Simulation summary

CaCd2P2 (P-3m1), +0.8% uniaxial strain along [11-20]
functional: DFT (PBEsol)
average strain perpendicular to the loading direction: -0.209 %

PbZnS₂ (No. 156)
functional: HSE06@PBE
theoretical band gap: 1.6 eV

In3AlP2Sb2 (R3m), +0.5% uniaxial strain along [11-20]
functional: SevenNet-l3i5+D3(BJ) (machine-learned potential)
E_strained − E_unstrained: 0.111 meV per atom
stress along the uniaxial loading direction (positive for tension): 0.257 GPa

Pb₂HfTiO₆ (No. 123)
functional: DFT (PBEsol)
harmonic mean of the directional hole effective masses: 0.427 m_0

In₂AlPAs₂ (No. 119)
functional: DFT (PBE)
harmonic mean of the directional hole effective masses: 0.089 m_0
isotropic shear modulus μ (Hill approximation): 31.73 GPa
isotropic Young's modulus in the Voigt–Reuss–Hill (VRH) scheme: 80.52 GPa
C11: 107.0 GPa
C12: 23.68 GPa

LiNbO₃ (No. 12)
functional: DFT (PBEsol)
theoretical smallest direct gap: 3.734 eV
measured: LiNbO3 (R3c): smallest direct gap 3.8 eV (single crystal, optical absorption)

Cu₂Mn₂AsBi (No. 99)
functional: DFT (PBE)
magnetic moment: 1.3 Bohr magnetons per atom

ordered Hf₀.₈Ti₀.₂N (No. 166)
functional: SevenNet-l3i5 (machine-learned potential)
formation enthalpy: -1.8 eV per atom

SrAl₂HfO₆ (No. 155)
functional: r2SCAN meta-GGA
unit-cell edge length a: 5.250 Å
cell length c: 12.76 Å
crystallographic density Dx: 6.803 g cm⁻³
average nearest-neighbor distance: 1.953 Å

AuIn₃ (No. 223)
functional: optB88-vdW
remark: doubtful
density of states within about 0.2 eV of the Fermi energy: 0.372 states/eV per atom

KCo₂O₃ (No. 166)
functional: r2SCAN meta-GGA
magnetic moment: 0.3 Bohr magnetons per atom

GaBAs₂ (No. 115)
functional: r²SCAN+D4
formation enthalpy: -0.1 eV per atom

Ir₂Co₃Si₁₀ (No. 166)
functional: PET-OMat-S (machine-learned potential)
isotropic shear modulus μ (Hill approximation): 54.02 GPa
isotropic Young's modulus in the Voigt–Reuss–Hill (VRH) scheme: 144.7 GPa
C11: 214.2 GPa
C12: 98.08 GPa
C13: 123.2 GPa
C33: 245.1 GPa

ordered Zr₀.₂₅Ti₀.₇₅Si₂ (No. 25)
functional: SCAN
density of states within about 0.4 eV of the Fermi energy: 0.247 states/eV per atom

LiLaPbP₂ (No. 47)
functional: DFT (PBEsol)
density of states within about 0.2 eV of the Fermi energy: 0.284 states/eV per atom

Ba₃ZrTi₂O₉ (No. 35), +1.6% (100) biaxial strain
functional: PET-OMat-S (machine-learned potential)
E_strained − E_unstrained: 5.516 meV per atom
mean in-plane stress (negative in compression): 3.741 GPa

ordered KCl₀.₅Br₀.₅ (No. 166), +1% (0001) biaxial strain
functional: DFT (PBEsol)
minimum optical phonon frequency ω_min at the Γ point (imaginary modes negative): 84.25 1/cm

Mn₆IrPd (No. 187), [0001] axis strained uniaxially by -0.8%
functional: DFT (PBE)
unit-cell edge length a: 5.207 Å
cell length c: 3.997 Å
crystallographic density Dx: 11.12 g cm⁻³
average nearest-neighbor distance: 2.428 Å
minimum distance from Ir to its nearest neighbors: 2.580 Å
largest Ir–ligand distance in the first coordination shell: 2.607 Å

LaCrO₃ (No. 167)
functional: DFT (PBEsol)
theoretical smallest direct gap: 1.350 eV
measured: LaCrO3 (orthorhombic, Pnma): optical gap 3.4 eV (optical measurement)

Mg2SnGeN4 (Pc), -1% biaxial strain in the (001) plane
functional: PET-OMat-S (machine-learned potential)
E_strained − E_unstrained: 1.869 meV per atom
mean in-plane stress (negative in compression): -2.295 GPa

GaTaAs₂Br₂ (No. 6)
functional: DFT-LDA
remark: doubtful: it includes the strain energy of another functional's geometry
formation enthalpy: -0.6 eV per atom

MnFeBr₄, 2D sheet, uniaxial ΔL/L0 = +4% along the in-plane direction orthogonal to a shortest lattice vector
functional: HSE06 hybrid DFT
magnetic moment: 1.5 Bohr magnetons per atom

ordered Na₀.₄Li₀.₆F (No. 139), +1.5% (001) biaxial strain
functional: PW91
remark: doubtful
harmonic mean of the directional hole effective masses: 3.485 m_0

Cd₄Zn₂S₅Te (No. 156)
functional: vdW-DF-cx+U
me*: 0.11 m_0